DFT results

scalar-relativistic Hartree-Fock gives the Rh + Hg system (two neutral atoms in free space) (lowest-lying state found, measured from the free-atom dissociation limit) (remark: not checked against measurements) an interaction potential at an internuclear distance of 0.4 Å of 8084.8 eV, an interaction potential at an internuclear distance of 0.45 Å of 5627.3 eV, an interaction potential at an internuclear distance of 0.5 Å of 4032.4 eV, an interaction potential at an internuclear distance of 0.6 Å of 2224.1 eV, an interaction potential at an internuclear distance of 0.7 Å of 1285.9 eV and an interaction potential at an internuclear distance of 0.8 Å of 755.7 eV.
scalar-relativistic CCSD(T) predicts that the P + Ar system (two neutral atoms in free space) (lowest-lying state found, measured from the free-atom dissociation limit) (remark: not checked against measurements) has an interaction potential at an internuclear distance of 0.45 Å of 904.1 eV, an interaction potential at an internuclear distance of 0.5 Å of 674.4 eV, an interaction potential at an internuclear distance of 0.6 Å of 405.0 eV, an interaction potential at an internuclear distance of 0.7 Å of 264.2 eV, an interaction potential at an internuclear distance of 0.8 Å of 181.6 eV and an interaction potential at an internuclear distance of 0.9 Å of 125.0 eV.
scalar-relativistic PBE0 gives the Y + I system (two neutral atoms in free space) (lowest-lying state found, measured from the free-atom dissociation limit) (remark: not checked against measurements) an interaction potential at an internuclear distance of 0.35 Å of 8154.6 eV, an interaction potential at an internuclear distance of 0.4 Å of 5592.6 eV, an interaction potential at an internuclear distance of 0.45 Å of 3995.5 eV, an interaction potential at an internuclear distance of 0.5 Å of 2965.5 eV, an interaction potential at an internuclear distance of 0.6 Å of 1723.7 eV and an interaction potential at an internuclear distance of 0.7 Å of 1020.6 eV.
scalar-relativistic LDA predicts that an isolated pair of neutral Tc and Ru atoms (lowest electronic state found, relative to the separate atoms) (remark: not checked against measurements) has an interaction potential at an internuclear distance of 0.3 Å of 11098.9 eV, an interaction potential at an internuclear distance of 0.35 Å of 7608.0 eV, an interaction potential at an internuclear distance of 0.4 Å of 5294.5 eV, an interaction potential at an internuclear distance of 0.45 Å of 3726.2 eV, an interaction potential at an internuclear distance of 0.5 Å of 2710.2 eV and an interaction potential at an internuclear distance of 0.6 Å of 1538.5 eV.